Calculated properties

Q: What does r2SCAN give for the (103) surface of ThNi2Si2 (I4/mmm) (no spin)?
A: The surface energy per unit area is 1.5 J m-2.

Q: What does r²SCAN+rVV10 give for ZrOSe (P4/nmm)?
A: The calculated E_gap is 1.0 eV.

Task: estimate the DD-RSH-CAM with spin-orbit coupling result for In2SeS (P3m1).
Answer: calculated DD-RSH-CAM direct–fundamental gap difference Eg,dir − Eg 1.07 eV

Q: What does HSE06 without dispersion (on r²SCAN+U+rVV10's structures) give for Cu₃Si₄O₁₂H₂ (P1̄) (scheme: MBD-FI, parts: layers)?
A: The exfoliation energy per unit area from dispersion-uncorrected HSE06 is -4.0 meV/Å^2.

Q: What does r²SCAN+D4 give for Hf2Te3 (P3m1)?
A: The magnetic moment per atom is 0.0 Bohr magnetons per atom.

Task: estimate the r²SCAN+rVV10 result for PbBa₃Se₄ (Pm3̄m).
Answer: ΔHf -1.9 eV atom⁻¹

Task: estimate the r2SCAN result for the (010) surface of AlAg₄Pd₅ (Cmmm).
Answer: surface energy per unit area 1.1 J m-2

Task: estimate the r2SCAN result for Y₇GdSi₈O₂₈ (P2).
Answer: ΔHf -3.5 eV atom⁻¹

Q: What does r²SCAN+rVV10 give for MoGa6Al7Sb6As7N (R3)?
A: The ΔHf is -0.3 eV atom⁻¹.

Q: What does r²SCAN+U give for Ca4Fe14O25 (P321) (elements: metals)?
A: The lowest antisite pair formation energy is 0.65 eV.

Task: estimate the r2SCAN result for Vac(O)× in Rh₃NiO₈ (Fmmm) (O-rich).
Answer: E_form 1.0 eV

Q: What does r²SCAN+rVV10 give for Y₇Sb₃Se₆ (P3̄1m)?
A: The shear modulus is 33 GPa and the Young's modulus of elasticity is 80 GPa.

Task: estimate the r2SCAN result for InLa₃O₆ (R3).
Answer: D_calc 6.44 g/cc and cohesive energy (E_coh) 6.27 eV atom⁻¹

Task: estimate the HSE06, of the electrons alone, at long wavelengths result for MoLa₂O₆ (I4̄2m).
Answer: birefringence Δn 0.004 and refraction index 1.907

Task: estimate the r2SCAN result for the (010) surface of Lu₇TlGe₄O₂₀ (Pc).
Answer: surface energy per unit area 1.4 J m-2

Task: estimate the HSE06 result for Gd₃Al₅O₁₂ (GAG) (Ia3̄d).
Answer: calculated lowest direct bandgap 6.00 eV
Measurements on it find an optical gap of 5.87 eV (garnet, UV/vis absorption).